Calculated properties

crystal, space group, case, measured, theory, remark, result
tantalum niobium oxide TaNbO, P4mm, -, -, r2SCAN+D3(BJ), -, average DOS within approximately ±0.2 eV of the Fermi level 0.542 states/eV per atom
AuCu2Al intermetallic, F-43m, -, -, TM, doubtful: it includes the strain energy of another functional's geometry, formation enthalpy -0.19 eV per atom
HfTiSn2Se2Te6, P1, -, -, rVV10, doubtful: it relaxed to a cell whose proportions differ from the given one's by over 8%, volume per atom 30.5 Å³/atom
strontium bismuth oxide Sr4Bi2O, I4/mmm, -, -, DFT (PBEsol), -, formation enthalpy -1.53 eV per atom
Au2InGa2, P63/mmc, +2% uniaxial strain along [0001], -, rev-vdW-DF2, -, calculated bandgap energy 0.00 eV
Li, Fm-3m, -, "Li (bcc, Im-3m): bulk modulus 11.8 GPa", r2SCAN+D3(BJ), -, bulk modulus B 14 GPa
Sn2SiSe3S, Cm, ordered Cm structure with 39% unlike-atom pairs, -, MACE-MPA-0 (machine-learned potential), -, ΔE relative to the Cm ordered structure (56% unlike pairs) 0.840 meV atom⁻¹
C10H10Cl2CdN6O2, P-1, -, -, DD-r2SCANH, -, calculated minimum vertical band gap 5.510 eV
PdHgIn4 intermetallic, P4/mmm, -, -, DFT (r2SCAN), -, volume per atom 24.3 Å³/atom
NdPd2Pb2, I4/mmm, -, -, mBEEF, not the ground state, maximum local spin moment 3.325 Bohr magnetons
barium sodium phosphide BaNa6P, R-3m, -, -, DFT (r2SCAN), -, formation enthalpy -0.11 eV per atom
lithium lanthanum iron oxide LiLa2FeO6, R-3, uniaxial strain ∥ [0001]: +0.75%, -, mBJ, not the ground state, maximum local spin moment 2.407 Bohr magnetons